transition-state theory on r²SCAN+rVV10 predicts that a single adatom of Ti at a step of type A (square microfacet) on Cu(111) (remark: this method missed its lab check on barriers; the adatom is metastable, as it's lower once it enters or rearranges the surface) has a hopping rate per path along the step edge, at its foot, at 25 °C of 5.4e+09 s⁻¹, a hopping rate per path along the step edge, at its foot, at 100 °C of 1.7e+10 s⁻¹ and a hopping rate per path along the step edge, at its foot, at 250 °C of 5.9e+10 s⁻¹. PBE0-D3(BJ) on r²SCAN+rVV10 geometries predicts that one triplet O2 molecule in amorphous Si40O70 cell representing SiOₓ at x = 1.75 (at one cell's bottleneck, in a ring of 7 Si and 7 O atoms, centred 1.9 Å from the nearest atom of the undisturbed glass, closest contact O to O 2.48 Å) (remark: not checked against measurements; the glass is a bond-switching model; the search can miss sites where the gas takes an electron or reacts) has a permeation barrier (highest point on the lowest-barrier path through the glass, relative to the free gas) of 1.04 eV and a diffusion activation energy ED (maximum along the most favourable pathway through the glass, measured from the most stable site) of 1.26 eV. r²SCAN ΔSCF on r²SCAN+rVV10 geometries predicts that a surface O atom (bonded to 2 Ti, and to Al of the adsorbate; 0.1 Å above the adsorbate-free surface's top heavy atom; one of 2 alike) beside the adsorbed product of the step AlMe2* → AlMe* + Me* (earlier: AlMe3 monomer dissociates at its bond to Me) on clean anatase-TiO2(101) slab (coverage 0.86 per nm²) (remark: its lab check passed, but had no case like this; the product may have lower forms) has an O 1s binding energy (referenced to the vacuum level of the adsorbate-free surface, calibrated to one measured line) of 535.90 eV, an EB(O 1s) − EB(substrate O 1s) of 0.32 eV, an initial-state component of the O 1s binding energy shift with respect to the substrate line of -0.25 eV and a final-state (screening) contribution to the O 1s binding energy shift from the substrate line of 0.57 eV. PBE0-D3(BJ)//ωB97X-D3(BJ) gives the silyl-transfer reaction SiH2I2 + SiH2Cl2 → SiH2ISiHCl2 + HI in the gas phase (remark: not checked against measurements) a H(TS) − H(separated reactants) at 298 K on the singlet (S = 0) surface of 184.6 kJ/mol. r²SCAN+rVV10 gives a free-standing (100) slab of tetragonal (P42/nmc) Hf0.5Zr0.5O2 with 8 cation layers (indexed on a 3.6 × 3.6 × 5.2 Å cell, Hf and Zr in alternate planes, with 1 × (O replaced by 2 Cl) on each face per 37 Å² cell) (remark: not checked against measurements) a surface excess stress parallel to the cell edge of length 5.18 Å (positive values indicate tension) of -0.53 N/m, an in-plane surface stress normal to the 5.18 Å lattice vector (positive = tensile) of 1.20 N/m and a magnitude of the surface shear stress along the 5.18 Å cell edge of 0.17 N/m. rev-vdW-DF2 predicts that Al(N(CH3)2)2Cp adsorbed on Al/Cu-terminated η2-CuAl(001) (axes b < c < a) (remark: an adsorbate's ring lies on the surface, and has nearly left its metal) has an adsorption zero-point energy difference, adsorbed minus free state of 0.03 eV, a Bader charge on the adsorbate (net) of -1.66 e, an adsorption-induced work function change at a coverage of one adsorbate per 1.48 nm² of -0.76 eV and a wavenumber of the stiffest harmonic adsorbate mode of 3076 cm-1. BEEF-vdW on rev-vdW-DF2 geometries predicts that an ordered monolayer of the alkyne C6H10 (Si-H* + R-C≡CH → Si-CH=CHR*, R = butyl) on Si(110) with every atop Si site capped by one H atom (remark: not checked against measurements; a small difference, which magnifies errors) has a ΔE_rxn per additional molecule for a coverage change from 3.19 to 4.79 nm⁻² (exothermic if negative) of -2.0 eV. r²SCAN gives an additional germanium atom in the amorphous Ni55W45 matrix (relaxed from the largest voids, mean over sites) (remark: a learned potential made the glass) a net Bader charge on Ge at the saddle point of the lowest-barrier jump of -0.17 e, a Bader atomic volume of Ge at the saddle point of the lowest-barrier jump of 13.3 Å³, a magnetic moment of Ge at the easiest hop's saddle of 0 μ_B and a nearest-neighbour distance of Ge at the saddle point of the lowest-barrier hop of 2.23 angstrom. ωB97M-V//r²SCAN+rVV10 gives the ligand transfer F* + AlCl(CH3)2 → Cl* + AlF(CH3)2, which hands Cl to a top Pb atom (originally bonded to 7 F) on beta-PbF2 (111) (1.35 nm² cell) (remark: not checked against measurements; may include a rearrangement of the surface) a reaction energy from the strongest-bound state located to the separated products of 1.81 eV. r²SCAN+rVV10 gives a single adatom of Pd at a step of type A (square microfacet) on Rh(111) (remark: the slab's magnetism may be an artefact) an energy change on moving from the terrace to the foot of the step of -0.928 eV. r²SCAN gives an In atom (neighbours O at 2.09, 2.14, 2.14 and 2.14 Å; nearest metal Ga at 3.13 Å; 1.73 Å from the defect) with the most spin in its sphere at an O vacancy with one H 3.7 Å away (charge 0; as H on metal; the missing O was bonded to 1 In and 2 Ga; the metals nearest to the vacant site are In at 1.7 Å, Ga at 1.8 Å, In at 2.7 Å, Ga at 2.8 Å and Ga at 3.2 Å) in amorphous In-Ga-Zn oxide (In:Ga:Zn = 1:2:1) (remark: a learned potential made the glass; it may ionize in a larger cell; this form is never the stable one in HSE06) an integrated s spin density within the atom's PAW sphere of 0.071 electrons, a p-orbital spin population in the atom's PAW sphere of 0.051 electrons and an atomic d spin population ρd within the PAW radius of 0.008 electrons. optB88-vdW//rev-vdW-DF2 predicts that Zr(CH3O)(CH3)* dissociation to Zr(CH3O)* and CH3* on the Si termination of ZrSi2(021) (c < a < b setting) (remark: this method puts whole depositions too far uphill) has an energy of reaction with all species adsorbed separately of -0.75 eV. r²SCAN gives an O atom (bonded to 3 Ga; 3.22 Å from the defect) at an O vacancy holding one H (charge +1; as H on metal; the missing O was bonded to 3 Ga; nearest metals Ga at 1.8 Å, Ga at 2.0 Å, Ga at 2.1 Å, Ga at 3.1 Å and Ga at 3.6 Å) in amorphous In-Ga mixed oxide with a molar In-to-Ga ratio of 1:5 (remark: such values missed their lab check; a learned potential made the glass) a nuclear quadrupole coupling constant C_Q of ¹⁷O of 5.96 MHz and an EFG asymmetry parameter η of 0.40. r²SCAN+rVV10 gives N2O adsorbate on a clean GaN(10-10) substrate (coverage 1.01 per nm², intact) a Bader charge on the adsorbate (net, positive for electron loss) of -0.73 e and an E_vac(after adsorption) − E_vac(before adsorption) of 0.87 eV. HSE06 gives a missing O atom near the SiO2-on-4H-SiC interface on the polar faces (model 3) (0.6 Å into the amorphous SiO2 from interface 2, the C face, (000-1), of 4H-SiC against SiO2, at a site bonded to 1 C + 1 Si) (remark: one site in one model; not converged with the cell's size; this method missed its lab check) an effective Hubbard correlation energy U of the defect at charge +1 of -1.36 eV. HSE06 on r²SCAN geometries gives a Ga atom (bonded to 4 O at 1.79 to 1.89 Å) in amorphous Ga-Zn mixed oxide with a molar Ga-to-Zn ratio of 2:1 (defect-free, quenched sample 7) (remark: such values missed their lab check; a learned potential made the glass) a gallium-71 quadrupolar coupling C_Q of -14.9 MHz. binary-encounter-Bethe (BEB) theory on G0W0 levels//ωB97X-D3(BJ) predicts that gaseous BO (name: boron monoxide) (remark: not checked against measurements) has an electron energy at the ionization cross section maximum of 86 eV. PBEsol ΔSCF on r²SCAN+rVV10 geometries gives a Xe atom (in FXe; bonded to F, and to O of the surface) of reacted XeF2 (split into FXe (on O) and F (on Zn)) on wurtzite ZnO(10-10) fluorinated to 11.9 F/nm² (coverage 0.75 per nm²) (remark: its lab check passed, but had no case like this; the surface is metastable, as it has a lower form; other products may be lower; less sure, as electrons probably drifted into a level that the hole pulls down) a Xe 3d5/2 binding energy (referenced to the vacuum level of the adsorbate-free surface, calibrated to one measured line) of 677.77 eV. r²SCAN on HSE06 geometries gives substitutional arsenic on the germanium site complexed with a hydrogen interstitial in tetragonal germanium dioxide (charge +1, spin 1/2, about C1 symmetry, nucleus: O with 1 H at 0.99 Å, 2 Ge at 1.95 to 1.98 Å and 1 As at 2.21 Å, 2.21 Å from the atom with the most spin) (remark: this charge is never the stable one; in a test radical the isotropic part was over 25% off the all-electron value) an isotropic hyperfine parameter a for ¹⁷O of -84.2 MHz and a ¹⁷O anisotropic HFCC A_aniso (A∥ = A_iso + 2A_aniso) of -15.3 MHz. r²SCAN predicts that substitutional magnesium on the indium site complexed with a vacant oxygen site in bixbyite indium oxide in Ia-3, #206 (on the In site with 6 O neighbours at a mean 2.19 Å, net spin 1 μB at charge +2 and 0 μB at charge +1, in a metastable form at charge +1) (remark: one charge would lose its carrier to a band; depends on the cell's size; from an extrapolated curve; such barriers missed their lab check, and real ones can be far lower) has a classical barrier to electron trapping by the defect in charge state +2, from configuration-coordinate curves of 1.12 eV and a Marcus electron-capture barrier, q = +2 of 1.94 eV. r²SCAN predicts that a platinum interstitial in Al7BN8 in Cm, #8 (an ordered alloy) (remark: the spin is unsure; a lower state may be missing) has a number of singly occupied orbitals in the +4 charge state of 0.0, a number of singly occupied orbitals in the +2 charge state of 0.0, a number of singly occupied orbitals in the +1 charge state of 1, a number of singly occupied orbitals in the 0 charge state of 0.0, a number of singly occupied orbitals in the -2 charge state of 0.0 and an on-site magnetic moment of Pt in the +1 charge state, integrated over the PAW sphere of 0.47 μ_B. r²SCAN-D4/SMD//B3LYP-D4 with no outer waters gives the aqueous conversion of [Fe(CH2N5)2(H2O)4] (octahedral, quintet, ligand bound by 2 ring N) to [Fe(CH2N5)2(H2O)3] (trigonal bipyramidal, quintet, ligand bound by 2 ring N) (balanced by liquid water; ligand, in any protonation state: 5-aminotetrazolate) (remark: not checked against measurements) a ΔG° at 25 °C of 5.3 kJ/mol. PBEsol predicts that a single titanium atom on the (100) face of niobium (remark: the same calculation in r2SCAN+rVV10 missed its lab check on barriers; functionals disagree on its spin) has an adatom migration barrier for hopping in the most favourable direction of 0.536 eV. PBEsol + Landauer transport predicts that H at the Σ3 (112)[1-10] symmetric tilt grain boundary in fcc Ir (interstitial, 1.38 solute atoms per nm²) (remark: the same calculation in r2SCAN missed its lab check on pure metals' clean boundaries; may not be converged) has an impurity-induced excess boundary resistance (resistance × area) of -0.014 fΩ m², a RA product of 0.549 fΩ m², a R̄ of 52.5 % and a conductance per area from the Landauer formula of 0.9560 ×10¹⁵ S/m². HISS gives interstitial N in monoclinic ZrO2 in P21/c (net spin 0 μB at charge -1 and 1 μB at charge -2) (remark: a lower electronic state was found; one charge is never the lowest (negative U); such values missed their lab check) an E_rel (q = -1, from the q = -2 geometry) of 3.60 eV. PBEsol ΔSCF on r²SCAN+rVV10 geometries gives a C atom (in CH3Ga; bonded to 3 H and Ga) of the adsorbed product of the step O-H* + O-GaMe2* → (O)2GaMe* + CH4 (earlier: GaMe3 binds at O-H and loses Me as CH4) on hydroxylated rutile SnO2(110), with 4.7 terminal OH and 4.7 bridging OH per nm² (coverage 0.78 per nm²) (remark: not checked against measurements; the product may have lower forms) a C 1s core-electron binding energy shift (ΔCEBE) from C attached to 3 H and one Ga in gaseous Me3Ga of -0.55 eV. optB88-vdW//rev-vdW-DF2 gives the reaction Al(CH3CH(CH2)CH3)2(Me-amd)* → Al(CH3CH(CH2)CH3)2* + Me-amd* on Al-terminated NiAl(100) (Me-amd: N,N'-dimethylacetamidinate) (remark: the same calculation in rev-vdW-DF2 missed its lab check) a barrier height from the adsorbed reactant to the transition state of 0.52 eV and an apparent activation barrier, referenced to the gas-phase reactant of -2.71 eV. PBEsol predicts that substitutional nickel on the silicon site in 4H-silicon carbide (4H polytype, hexagonal (h) Si site, charge -2, 2 unpaired electrons) (remark: from a small supercell, whose images affect the defect strongly; the force constants are rough; sensitive to a small gap between the defect's levels; one k-point may split these falsely by several percent) has a minimum principal value of the onsite force-constant tensor Φii of the nickel atom of 10.8 eV/Å², a Ni self-force constant in the principal direction of intermediate stiffness of 12.0 eV/Å² and an on-site force constant of Ni along the stiffest direction of 12.1 eV/Å². r²SCAN+rVV10 predicts that the band of the S-C stretch of CH2 bonded to C and S (one mode per cell) at the reacting site after the step EtSH → SEt* + H* (EtSH dissociates at a bond to H) on bare Mo(110) surface (1.1 nm² cell) (remark: such values missed their lab check in r2SCAN+rVV10; the product may have lower forms) has a vibrational frequency in the harmonic approximation of 605 cm-1 and a ν̃_harm with H replaced by ²H of 577 cm-1. r²SCAN+rVV10 predicts that the reaction In-O-H* + ZrCl4 → In-O-ZrCl3* + HCl (next cycle's ligand exchange; following O-H* + InMe3 → O-InMe2* + CH4 and then O-InMe2* + H2O → O-InMe(OH)* + CH4 and then O-InMe(OH)* + H2O → O-In(OH)2* + CH4; the grafted In is bonded to one O and one OH of the surface) on low-cristobalite SiO2(101) carrying 4.9 single (Q³) SiOH groups per 100 Å² (1.63 nm² cell) (remark: the starting surface has a lower form; charges from the smooth valence density) has a Bader partial charge q of the O reaction center in the transition state of -1.21 e, a Bader partial charge q of the H reaction center in the transition state of 0.38 e, a Bader partial charge q of the Zr reaction center in the transition state of 2.49 e and a Bader partial charge q of the Cl reaction center in the transition state of -0.36 e. PBE0-D3(BJ)/SMD//B3LYP-D4 with no outer waters gives the aqueous conversion of [Ce(C2H4NO2)(H2O)6]²⁺ (dodecahedral, doublet, ligand bound by 1 O on N and 1 carbonyl O, protonated at amide N) to [Ce(C2H4NO2)(H2O)7]²⁺ (capped square antiprismatic, doublet, ligand bound by 1 O on N and 1 carbonyl O, protonated at amide N) (balanced by liquid water; ligand, in any protonation state: acetohydroxamate) (remark: not checked against measurements) a ΔG° at 25 °C of 1.5 kJ/mol. r²SCAN gives an O atom (bonded to 2 In and 1 Ga at 1.88 to 2.10 Å) in amorphous In-Ga-Zn-O (In:Ga:Zn = 1:1:2) (defect-free, quenched sample 8) (remark: such values missed their lab check; a learned potential made the glass) a nuclear quadrupole coupling constant C_Q of ¹⁷O of 3.91 MHz and an EFG asymmetry parameter η of 0.76.